crystal  case  functional  remark  result
non-crystalline Ga-Zn oxide of metal composition Ga:Zn = 1:1  O atom (neighbours Ga at 1.83 Å (which has 4 O), Zn at 1.93 Å (4 O), Zn at 1.97 Å (5 O)), defect-free, melt-quenched sample 1, broadened by 1 eV, energy scale aligned to the experimental peak of ZnO  r2SCAN with half a core hole  not checked against measurements; a learned potential made the glass  O K-edge XAS peak cross-section (1st of 2 peaks) 1.25 Mb; O K-edge XAS peak cross-section (peak 2 of 2) 1.17 Mb
non-crystalline In-Zn oxide of metal composition In:Zn = 1:2  O atom (neighbours Zn at 1.96 Å (which has 4 O), Zn at 1.97 Å (4 O), Zn at 2.07 Å (4 O), In at 2.21 Å (6 O)), defect-free, melt-quenched sample 5, broadened by 1 eV, energy scale aligned to the experimental peak of ZnO  r2SCAN with a full core hole  not checked against measurements; a learned potential made the glass  O K-edge XAS peak cross-section (1st of 3 peaks) 0.97 Mb; O K-edge XAS peak cross-section (peak 2 of 3) 0.87 Mb; peak absorption cross section σ_peak at the oxygen K edge (3rd peak out of 3) 0.36 Mb
amorphous In-Ga-Zn oxide (In:Ga:Zn = 2:1:1)  O atom (neighbours Ga at 1.84 Å (which has 4 O), Ga at 1.90 Å (4 O), In at 2.14 Å (5 O); 2.1 Å from the defect) at an O vacancy (charge +2; the missing O was bonded to 1 In, 2 Ga and 1 Zn; nearest metals In at 1.9 Å, Ga at 2.2 Å, Zn at 2.2 Å, Ga at 2.3 Å and Zn at 2.9 Å), 1 eV broadening, energy scale calibrated to ZnO's measured peak  r2SCAN with a full core hole  not checked against measurements; a learned potential made the glass  O K-edge XAS peak cross-section (1st of 4 peaks) 0.82 Mb; O K-edge XAS peak cross-section (peak 2 of 4) 0.91 Mb; peak absorption cross section σ_peak at the oxygen K edge (3rd peak out of 4) 1.04 Mb; absolute height of the 4th of 4 oxygen K-edge XAS peaks 0.44 Mb
amorphous form of Ga2O3  O atom (of a hydroxyl; neighbours Ga at 1.89 Å (which has 4 O), Ga at 1.92 Å (4 O); H at 0.973 Å; 0.97 Å from the defect) at interstitial H (charge +1; as a hydroxyl; nearest metals Ga at 2.4 Å, Ga at 2.5 Å, Ga at 2.7 Å, Ga at 3.0 Å and Ga at 3.5 Å), 1 eV line broadening, absolute energy scale set by the measured peak of ZnO  r2SCAN with a full core hole  not checked against measurements; a learned potential made the glass; includes a lasting rearrangement of the glass  O K-edge XAS peak cross-section (1st of 2 peaks) 1.70 Mb; O K-edge XAS peak cross-section (peak 2 of 2) 1.19 Mb
non-crystalline Ga-Zn oxide of metal composition Ga:Zn = 1:2  O atom (neighbours Zn at 1.84 Å (which has 3 O), Zn at 1.98 Å (4 O), Zn at 2.00 Å (4 O), Zn at 2.02 Å (4 O); 3.3 Å from the defect) at an O vacancy (charge +2; the missing O was bonded to 4 Zn; nearest metals Zn at 2.4 Å, Zn at 2.5 Å, Zn at 2.7 Å, Zn at 2.8 Å and Zn at 3.2 Å), 1 eV line broadening, absolute energy scale set by the measured peak of ZnO  r2SCAN with half a core hole  not checked against measurements; a learned potential made the glass  O K-edge XAS peak cross-section (1st of 3 peaks) 0.81 Mb; O K-edge XAS peak cross-section (peak 2 of 3) 1.20 Mb; peak absorption cross section σ_peak at the oxygen K edge (3rd peak out of 3) 0.61 Mb
non-crystalline In-Zn oxide of metal composition In:Zn = 1:5  O atom (neighbours Zn at 2.04 Å (which has 4 O), Zn at 2.06 Å (4 O), Zn at 2.07 Å (4 O), In at 2.36 Å (6 O), In at 2.52 Å (6 O)), defect-free, melt-quenched sample 5, broadened by 1 eV, energy scale aligned to the experimental peak of ZnO  r2SCAN with a full core hole  not checked against measurements; a learned potential made the glass  O K-edge XAS peak cross-section (1st of 2 peaks) 1.13 Mb; O K-edge XAS peak cross-section (peak 2 of 2) 1.13 Mb
amorphous In-Zn oxide (In:Zn = 2:1)  O atom (neighbours Zn at 1.99 Å (which has 4 O), In at 2.09 Å (5 O), In at 2.14 Å (5 O), In at 2.21 Å (6 O)), defect-free, quenched sample 6, 1 eV broadening, energy scale calibrated to ZnO's measured peak  LAK with a full core hole on r2SCAN geometries  not checked against measurements; a learned potential made the glass  O K-edge XAS peak cross-section (1st of 3 peaks) 0.78 Mb; O K-edge XAS peak cross-section (peak 2 of 3) 0.89 Mb; peak absorption cross section σ_peak at the oxygen K edge (3rd peak out of 3) 0.86 Mb
amorphous multicomponent oxide with In, Ga and Zn cations in a mole ratio of 4:1:1  O atom (neighbours Ga at 1.89 Å (which has 4 O), Ga at 1.89 Å (4 O), In at 2.27 Å (5 O), In at 2.28 Å (6 O); 2.49 Å from the defect) at an O vacancy (charge +2; the missing O was bonded to 3 In and 1 Ga; nearest metals Ga at 2.3 Å, In at 2.6 Å, In at 2.6 Å, In at 2.6 Å and Zn at 2.7 Å), 1 eV line broadening, absolute energy scale set by the measured peak of ZnO  r2SCAN with half a core hole  not checked against measurements; a learned potential made the glass  O K-edge XAS peak cross-section (1st of 2 peaks) 1.02 Mb; O K-edge XAS peak cross-section (peak 2 of 2) 1.39 Mb